Computed values

VASP (PBE) gives TiN on 1.8 nm HfO2 and 0.7 nm SiO2, cap plane with 1 Al and 2 Zr, oxygen plane with 3 vacant, contact plane with 4 vacant, second plane with 2 O a threshold voltage of -0.158 V, a log10 of the gate leakage current density of -1.95 A/cm² and an EWF of 4.05 eV. drift-diffusion with the PBEsol barrier (HSE06 oxide band edges) predicts that TiC on 1.8 nm HfO2 and 0.4 nm SiO2, cap plane with 1 Al, oxygen plane with 2 N, contact plane with 4 Al has a threshold voltage of 0.328 V and a channel sheet carrier density of 7.53 10¹²/cm². drift-diffusion with the PBEsol/HSE06 barrier predicts that MoC on 2.5 nm HfO2 and 0.7 nm SiO2, cap plane with 2 Sc, contact plane with 1 Nb has a threshold voltage of 0.259 V and a channel sheet carrier density of 5.89 10¹²/cm². Our DFT code (r2SCAN) predicts that HfN/2.83 nm HfO2/0.5 nm SiO2 (cap plane: 1 Al, O plane: 2 C + 1 N) has a threshold voltage of 0.262 V, a log10 of the gate leakage current density of -7.24 A/cm², a channel sheet carrier density of 6.55 10¹²/cm² and an EWF of 4.47 eV. Our DFT code (PBE) predicts that ZrN on 1.8 nm HfO2 and 0.7 nm SiO2, cap plane with 3 Sc, oxygen plane with 3 vacant, contact plane with 4 vacant has a threshold voltage of 0.896 V, a log10 of the gate leakage current density of -9.57 A/cm², an EWF of 5.10 eV and a work of separation per unit area of 5.43 J/m^2. Our DFT code (LDA) gives the 2.3 nm HfO2 film on 0.7 nm SiO2 with a top electrode of WC and 3 N in the oxygen atomic layer a threshold voltage of 0.143 V, a log10 of the gate leakage current density of -5.40 A/cm², an EWF of 4.35 eV and a work of separation per unit area of 7.36 J/m^2. VASP (PBE) gives the 2.5 nm HfO2 film on 0.5 nm SiO2 with a top electrode of TaC and 3 C in the oxygen atomic layer a threshold voltage of 0.321 V, a log10 of the gate leakage current density of -6.03 A/cm², a channel sheet carrier density of 5.95 10¹²/cm² and an EWF of 4.53 eV.